Calculations on Ba2TiTaO6 (Fm-3m) (external pressure of 4.5 GPa) with HSE06 hybrid DFT yield a theoretical band gap of 0.00 eV.

Calculations on Mg4ZnS5 (R3m) (+1.5% [11-20] uniaxial strain) with HSE06 hybrid DFT yield a theoretical band gap of 3.83 eV.

With PBEsol+SOC, we obtain for MnRhTe (F-43m) a theoretical band gap of 0.00 eV.

Calculations on Ag2HgGeSSe3 (Cm) with CAM-B3LYP yield a theoretical band gap of 3.10 eV.

With DFT-LDA, we obtain for RuBi4I2 (I4/m) a theoretical band gap of 0.41 eV.

Calculations on Hf2TiSe6 (C2/m) (-1% [010] uniaxial strain) with BEEF-vdW yield a theoretical band gap of 0.00 eV.

Calculations on A15 Mo3Ga (Pm-3n) with DFT (PBEsol) yield a theoretical band gap of 0.00 eV. Measurements on Mo3Ga (Pm-3n) find a band gap of 0 eV (A15, a metal, no gap).

With DFT (PBEsol), we obtain for AgNi2VS4 (P-42m) a theoretical band gap of 0.00 eV.

With HSE06 hybrid DFT, we obtain for InAlPSb (P2221) a theoretical band gap of 0.93 eV.

Calculations on Ni7AlGe2 (I4/mmm) (in the unit cell of Pt7AlGe2) with BEEF-vdW yield a theoretical band gap of 0.00 eV.

With r2SCAN meta-GGA, we obtain for NiIn2O4 (Imma) a theoretical band gap of 0.36 eV.

With evGW0@r²SCAN, we obtain for C18H10S4 (P-1) a theoretical band gap of 2.27 eV.